crystal  space group  system  functional  remark  result
Sc2SiS  R-3m  (11-20) surface, 3.7 Å film  LDA  doubtful: it includes the strain energy of another functional's geometry  surface energy 1.4 J/m²
FeSnPb2O6  R3, rhombohedral  -  r²SCAN+rVV10  -  density 7.438 g/cm³; mean distance to the nearest neighbour 2.014 Å; lattice constant a 5.277 Å; mean distance from Fe to its 6 nearest neighbours 1.942 Å; mean distance from Sn to its 6 nearest neighbours 2.058 Å
Ta2MoPd  P4/mmm, tetragonal  Sc dopant on a Ta site (ScTa), 1 in 16  HISS  -  density of states within about 0.4 eV of the Fermi level 0.585 states/eV per atom
Ge3Se2Te (010) surface  P2_1/m, monoclinic  4.0 Å film  HISS  -  electron affinity 3.6 eV
YNbIr2Sb2  Pmn2_1, orthorhombic  -  sX-LDA  -  calculated smallest direct gap 1.238 eV; hole mass (harmonic mean over directions) 0.473 m_e
Ti2Pd3Au4  C2/m, monoclinic  -  LDA  -  formation energy -0.5 eV per atom
PtAuAgZn  P4mm, tetragonal  -  HSE06  -  density of states within about 0.2 eV of the Fermi level 0.226 states/eV per atom; mean Fermi velocity 11.31 10⁵ m/s
NaGeP  P63mc  (11-20) surface, 5.4 Å film  HSE06  -  mean distance to the nearest neighbour 2.502 Å; distance between the film's outermost nuclei 4.242 Å; shortest distance between two atoms 2.230 Å